Calculated properties

crystal; space group; system; method; result
tetragonal ZnIn2SnP4; I-42m, #121; -; r2SCAN+rVV10; calculated minimum direct band gap 1.10 eV
hexagonal WSe2; P6_3/mmc, #194; temperature: 600, bands: hse06, carriers: holes, doping: 19; strained cells' stresses (r2SCAN+rVV10); longitudinal modulus used as AMSET input 103 GPa
rhombohedral Sn4TeSe7; R3m, #160; temperature: 900, bands: hse06; Boltzmann transport at a constant relaxation time (r2SCAN's bands fitted to HSE06's, with spin-orbit coupling); thermopower of the undoped material at 900 K -213 μV/K
Ba4FeZnN2; P4/mmm; -; DFT-r2SCAN; ΔEf -0.38 eV atom⁻¹